1. amorphous HfO2 with 6.7 OH per nm², carrying the product of O-H* + MoOF4 → O-MoOF3* + HF, H2 adsorbed, 1.19 nm² cell, gas at 10 Pa: transition-state theory on HSE06-D3(BJ)//r2SCAN+rVV10 (remark: not checked against measurements; one patch of a glass that a learned potential made; the precursor's own reaction is doubtful) lg θeq for molecular adsorption at 250 °C, with no reactions considered -7.6
2. bare (100) face of TiN, reaction [C5H7O2]* + Ru(EtCp)(NC4H4) → EtCp* + [C5H7O2]Ru(NC4H4)* (Ru(EtCp)(NC4H4) = (ethylcyclopentadienyl)(pyrrolyl)ruthenium) at a full inhibitor layer of acetylacetone (enol) (bound by Hacac → C5H7O2* + ½ H2; 3.4 per nm²), cell footprint 1.78 nm², gas pressure set to 10 Pa: transition-state theory on r2SCAN+rVV10 (remark: not checked against measurements; from a constrained structure, not a true saddle; its electronic state is in doubt; the final products' energy is unknown; with estimated vibrations) log10(r_net / s⁻¹) per site at 150 °C, competing reactions neglected -75.2, log10(r_net / s⁻¹) per site at 250 °C, competing reactions neglected -61.0, log10(r_net / s⁻¹) per site at 350 °C, competing reactions neglected -51.4
3. bare W(110), (cyclopentadienyl)tris(dimethylamido)hafnium adsorbed on a full inhibitor layer of (dimethylamino)dimethyl(octyl)silane (bound by SiMe2(nOct)(NMe2) → SiC11H26N* + CH3*; 1.3 per nm²), 1.48 nm² cell, gas at 10 Pa: transition-state theory on r2SCAN+rVV10 (remark: not checked against measurements; with estimated vibrations) lg θeq for molecular adsorption at 250 °C, with no reactions considered -6.9
4. (101)-oriented α-cristobalite SiO2 capped with 4.9 OCH3 per nm² of surface, Mo(CO)6 adsorbed, in-plane cell area 1.63 nm²: r2SCAN+rVV10 (remark: a lower, reacted state exists) closest approach of the molecule's O to any surface Si atom 3.26 angstrom, sum of the Bader net atomic charges over the adsorbed molecule -0.02 e